DFT results

formula; space group; case; functional; remark; result
Mg2Mo3O8; P63mc; Mg on Mo's site, in the growth that favours it most; r²SCAN with HSE06 band edges; further charges may be stable; defect formation energy ΔH_D,q (q = 0, E_F = E_V) 1.39 eV
aragonite calcium carbonate; Pnma; Cl atom occupying an O lattice site, 4c position, (x, y, z) = (0.1, 0.25, 0.58), growth chemical potentials minimizing the defect's E_form; r²SCAN with HSE06 band edges; -; "defect formation energy ΔH_D,q (q = +1, E_F = E_V) -0.14 eV; defect formation energy ΔH_D,q (q = 0, E_F = E_V) 3.42 eV; defect formation energy ΔH_D,q (q = -1, E_F = E_V) 6.45 eV"
antifluorite potassium hexachloroplatinate; Fm-3m; interstitial Pt, host decomposition products as atomic reservoirs; r²SCAN+rVV10 with HSE06 band edges; further charges may be stable; "defect formation energy ΔH_D,q (q = +4, E_F = E_V) -2.29 eV; defect formation energy ΔH_D,q (q = +3, E_F = E_V) -1.75 eV; defect formation energy ΔH_D,q (q = +2, E_F = E_V) -1.37 eV; defect formation energy ΔH_D,q (q = +1, E_F = E_V) 0.16 eV; defect formation energy ΔH_D,q (q = 0, E_F = E_V) 2.12 eV; defect formation energy ΔH_D,q (q = -1, E_F = E_V) 4.49 eV"
Sr2ZnP2; Ibam; Cr on Zn's site, in the growth that favours it most; r²SCAN+rVV10 with HSE06 band edges; further charges may be stable; "defect formation energy ΔH_D,q (q = +2, E_F = E_V) -0.57 eV; defect formation energy ΔH_D,q (q = +1, E_F = E_V) -0.20 eV; defect formation energy ΔH_D,q (q = 0, E_F = E_V) 0.45 eV; defect formation energy ΔH_D,q (q = -1, E_F = E_V) 1.47 eV"
As2O5; P212121; Ge on As's site, site 4a at 0.12 0.65 0.9, in equilibrium with the phases into which the crystal would decompose; r²SCAN with HSE06 band edges; -; "defect formation energy ΔH_D,q (q = +1, E_F = E_V) 1.62 eV; defect formation energy ΔH_D,q (q = 0, E_F = E_V) 1.82 eV; defect formation energy ΔH_D,q (q = -1, E_F = E_V) 3.35 eV"
TlLaGeSe4; Pbca; La antisite on the Tl site, at the chemical potential limit most favorable to the defect; r²SCAN+rVV10 with HSE06 band edges; further charges may be stable; "defect formation energy ΔH_D,q (q = +2, E_F = E_V) -0.55 eV; defect formation energy ΔH_D,q (q = 0, E_F = E_V) 1.99 eV"
alpha-Al2O3; R-3c; As on O's site, in the growth that favours it most; r²SCAN with HSE06 band edges; further charges may be stable; "defect formation energy ΔH_D,q (q = +2, E_F = E_V) 1.05 eV; defect formation energy ΔH_D,q (q = +1, E_F = E_V) 4.22 eV; defect formation energy ΔH_D,q (q = 0, E_F = E_V) 8.00 eV; defect formation energy ΔH_D,q (q = -1, E_F = E_V) 12.84 eV"
alpha-arsenic telluride; -; Sb atom occupying a Te lattice site, Wyckoff 4i, x = 0.28, y = 0, z = 0.34, growth conditions giving the defect its lowest formation energy; r²SCAN+rVV10 with HSE06 band edges; further charges may be stable; "defect formation energy ΔH_D,q (q = +1, E_F = E_V) 1.06 eV; defect formation energy ΔH_D,q (q = -1, E_F = E_V) 1.16 eV"